1. CuGa3As2Te2 in P-4m2: BEEF-vdW (remark: without LO-TO splitting) highest zone-center phonon frequency 240 cm-1